DFT results

| Compound | Symmetry | Case | Functional | Result |
|---|---|---|---|---|
| TiNiSi-type MnCoSi | - | +3% [010]/[100] shear strain | MACE-MPA-0 (machine-learned potential) | energy relative to the unstrained cell 4.512 meV/atom; shear stress 4.020 GPa |
| Pb4SeSTe2 | P4/mmm, tetragonal | +1.5% [001]/[110] shear strain | PET-OMAD-S (machine-learned potential) | energy relative to the unstrained cell 0.204 meV/atom; shear stress 0.142 GPa |
| cubic perovskite LAO | - | biaxially strained by +2% in the (111) plane, cell otherwise fixed | RPBE+D3 | energy relative to the unstrained cell 11.68 meV/atom; mean in-plane stress, positive in tension 8.467 GPa |
| ordered ZnSe0.5Te0.5 | R3m, rhombohedral | (0001) in-plane biaxial strain of -2.4% | DFT (PBEsol) | energy relative to the unstrained cell 12.24 meV/atom |
| half-Heusler HfNiSi | - | under uniaxial strain of +1.5% in the [001] direction | PET-OMat-S (machine-learned potential) | energy relative to the unstrained cell 2.708 meV/atom; uniaxial stress, positive in tension 3.596 GPa |
| InGaO3 | R-3, rhombohedral | (0001) in-plane biaxial strain of +1% | DFT (PBE) | energy relative to the unstrained cell 2.542 meV/atom; mean in-plane stress, positive in tension 3.441 GPa |
| ordered PtGe0.5Si0.5 | Pmma, orthorhombic | (001) in-plane biaxial strain of -1.5% | PET-OMat-S (machine-learned potential) | energy relative to the unstrained cell 5.069 meV/atom; mean in-plane stress, positive in tension -3.523 GPa |
| InN | F-43m | +3% biaxial strain in the (111) plane, other dimensions held | DFT (PBE) | energy relative to the unstrained cell 23.82 meV/atom; mean in-plane stress, positive in tension 7.812 GPa |
| Si3Ge2Sn | Imm2 | -1.2% biaxial strain in the (001) plane | PET-OMAD-S (machine-learned potential) | energy relative to the unstrained cell 2.332 meV/atom; mean in-plane stress, positive in tension -1.360 GPa |
| W3Ag | P2/m, monoclinic | under uniaxial strain of -2% in the [010] direction | EAM (force field) | energy relative to the unstrained cell 6.468 meV/atom; uniaxial stress, positive in tension -6.128 GPa |
| BCT-zinc oxide | - | +2% axial strain along [001] at fixed cross-section | DFT (PBE) | energy relative to the unstrained cell 3.305 meV/atom; uniaxial stress, positive in tension 4.141 GPa |
| ordered In0.8Ga0.2Bi | R3m, rhombohedral | (0001) in-plane biaxial strain of +0.75% | PBE+D3(BJ) | energy relative to the unstrained cell 0.897 meV/atom; mean in-plane stress, positive in tension 0.474 GPa |
| Cu6InBi | Pmm2 | -1.5% biaxial strain in the (001) plane | PET-MAD-S 1.6 (machine-learned potential) | energy relative to the unstrained cell 2.244 meV/atom; mean in-plane stress, positive in tension -1.594 GPa |
| HfTiO4 | Pc | -2.4% biaxial strain in the (001) plane, other dimensions held | PET-OMat-S (machine-learned potential) | energy relative to the unstrained cell 19.88 meV/atom; mean in-plane stress, positive in tension -12.61 GPa |
| Fe2Pt3Ni3 | P4mm, tetragonal | (001) in-plane biaxial strain of +1% | PET-OMat-S (machine-learned potential) | energy relative to the unstrained cell 1.909 meV/atom; mean in-plane stress, positive in tension 2.236 GPa |
| CoPt3Ge4 | Pm, monoclinic | (001) in-plane biaxial strain of +1.5% | r2SCAN meta-GGA | energy relative to the unstrained cell 5.589 meV/atom; mean in-plane stress, positive in tension 3.834 GPa |